Simulation summary

BaCaOS [R3m] was studied in PBE, where its ΔEf equals -2.3 eV/atom.